First-principles data

We ran HSE06 hybrid DFT on the palladium gallium germanide Pd$_{2}$Ga$_{2}$Ge in P$\bar{3}$m1 and found that its average DOS within approximately ±0.2 eV of the Fermi level is 0.215 states/eV per atom.

We ran DFT (PBEsol) on the copper cadmium lead sulfide Cu$_{2}$CdPbS$_{4}$ in I$\bar{4}$2m and found that its B$_{0}$ is 68 GPa.

When AlScCu$_{2}$O$_{2}$Te$_{2}$ in P4mm is calculated with r2SCAN meta-GGA, the calculated E$_{g}$ is 0.00 eV.

When PtPbS in Pca21 (on the lattice of PtSnS) is calculated with r2SCAN meta-GGA, the calculated E$_{g}$ is 0.00 eV.

We ran HSE06+D3 on MgSiS$_{3}$ in R$\bar{3}$ and found that its crystal density is 2.844 g cm⁻³, its average nearest-neighbour interatomic distance is 2.323 Å, its lattice parameter a is 5.963 Å, its unit-cell edge length c is 16.90 Å and its average Mg-site bond length (3 nearest neighbors) is 2.484 Å.

When the Hf-Ti-Zr-Pd compound HfTiZr$_{6}$Pd$_{4}$ in I4mm is calculated with DFT (PBEsol), the cell volume per atom is 18.9 Å³ per atom.

When the zinc beryllium selenide ZnBeSe$_{2}$ in I$\bar{4}$2d (+1.5% [110]/[001] shear strain) is calculated with PBEsol+D3, the energy difference ΔE with respect to the unstrained lattice is 0.699 meV per atom and the shear component of the stress tensor is 0.792 GPa.

When the tantalum selenide TaSe$_{2}$ in R$\bar{3}$m is calculated with HSE06+D3(BJ), the average DOS within approximately ±0.4 eV of the Fermi level is 0.382 states/eV per atom.

When GeBiTe$_{3}$ in R$\bar{3}$ is calculated with PET-OMat-S+D3(BJ) (machine-learned potential), the cell volume per atom is 32.2 Å³ per atom.

We ran PET-OMat-S+D3(BJ) (machine-learned potential) on AgHSe in Aem2 and found that its cell volume per atom is 19.6 Å³ per atom.

When Sc$_{2}$GeTe$_{4}$ in C2/m is calculated with DFT-LDA, the cell volume per atom is 28.0 Å³ per atom.

We ran TM on the magnesium zinc sulfide MgZnS$_{2}$ in R3m ((0001) plane strained biaxially by -1.5%) and found that its energy difference ΔE with respect to the unstrained lattice is 3.922 meV per atom and its mean in-plane stress σ$_{∥}$ (positive = tensile) is -2.073 GPa.